Calculated properties

formula	space group	system	theory	result
orthorhombic MnP(001) slab	#62	8.8 Å film	PBE	average nearest-neighbor distance 2.274 Å; slab thickness between the outermost nuclei 8.008 Å; minimum distance between any two atoms 2.236 Å
ordered AlP0.5As0.5(11-20) slab	#160	7.9 Å film	r2SCAN+D4	EA 4.3 eV
LiAgF2(10-10) slab	#166	3.4 Å film	PBEsol	E_vac − E_F 4.9 eV
ordered NbAs1.5P0.5(100) slab	#12	13.8 Å film	PBE	average nearest-neighbor distance 2.625 Å; slab thickness between the outermost nuclei 12.19 Å; minimum distance between any two atoms 2.522 Å